Calculated properties

Crystal	Space group	System	Theory	Remark	Result
CuRh₃Zn₂	Cmmm	(010) surface plane, 18.9 Å film	WC	doubtful	work function 4.8 eV
Ag₃Al₇	C2/m	-	PET-OMAD-S (machine-learned potential)	without LO-TO splitting	highest zone-center phonon 309 cm-1
Na₄O₅Tc	I4	manganese-for-sodium substitution, 1 in 12	r2SCAN+rVV10	-	spin polarisation near the Fermi level 98.41 %; net spin moment of the cell 1 μB; largest spin moment on one atom 3.342 μB
P₁₁Pt₈SbSr₂	P1	-	PET-OMat-S (machine-learned potential)	-	formation energy -0.8 eV/atom
AgCuInSc	F4̄3m	(110) surface plane, 11.5 Å film	r2SCAN+D3(BJ)	-	surface energy 1.6 J/m2
Cd₄SSe₄Zn	R3m	(112̄0) surface plane, 8.4 Å film	DFT (PBEsol)	-	electron affinity 4.3 eV
BaY2S3	P-3m1	-	r2SCAN meta-GGA	-	lattice constant a 4.032 Å; lattice constant c 10.31 Å
HfScTe₄	P2/m	atomically thin sheet, 2 layers	rVV10	-	cleavage energy 0.5 J/m2
BiF₆Mo	R3̄	(101̄0) surface plane, 4.9 Å film	r2SCAN meta-GGA	-	electron affinity 3.4 eV
Hg₂InRbTe₄	I222	(010) surface plane, 8.8 Å film	HSE06 hybrid DFT	-	electron affinity 3.4 eV
Sr2Au3Ga4Sb	C222	-	DFT (PBEsol)	doubtful: the k-mesh, or the interpolation on it, may be too coarse	lattice constant a 6.281 Å; lattice constant b 6.329 Å
CNb₂Se₂	R3̄m	atomically thin sheet, 3 layers	HSE06+D3(BJ)	-	density of states within about 0.2 eV of the Fermi level 0.193 states/eV per atom
Al₆FeZn₂	P31m	lithium-for-zinc substitution, 1 in 12	DFT (PBEsol)	-	substitution energy 0.3 eV
AlGaSe₃TeZn	P1	-	HSE06 hybrid DFT	-	theoretical widest gap near the Fermi level 2.581 eV; theoretical gap between filled and empty levels 2.581 eV
GeLa₄Si₃Zn₄	C2	-	MACE-MPA-0 (machine-learned potential)	-	shear modulus (Hill average) 49.55 GPa; Young's modulus (Hill average) 120.0 GPa; highest zone-centre vibration of the computed cell 388.1 cm⁻¹; energy of mixing from LaZnSi and LaZnGe in the I-4m2 structure 1.369 meV/atom; Poisson's ratio (Hill average) 0.211; longitudinal speed of sound in a polycrystal 4.769 km/s
Se₃V₂	C2/m	-	rev-vdW-DF2	-	theoretical band gap 0.0 eV